Computed values

## HfO2 (hafnium oxide) in C2/m, (100) slab, 10.3 Å film
DFT (PBEsol) results
ionization potential (IP): 7.1 eV

## ZnAlNO(100) in Pca21, 13.7 Å film
OFR2 results
ionization potential (IP): 5.4 eV